Simulation summary

We ran r2SCAN meta-GGA on cubic Al3InSe4 [Pm-3m] (+1.6% [110] uniaxial strain, lateral dimensions fixed) and found that its minimum optical phonon frequency ω_min at the Γ point (imaginary modes negative) is -49.09 cm^-1.